At the r2SCAN level, SrTaO2N (Imma) shows a formation energy of -2.6 eV per atom.
According to r2SCAN, NbNi6Al (P4/mmm) has a formation energy of -0.4 eV per atom.
At the r2SCAN level, Sr4PS2Cl (Cmmm) shows a formation energy of -2.2 eV per atom.
According to r2SCAN, CrU2N3 (Immm) (no spin) has a formation energy of -1.2 eV per atom.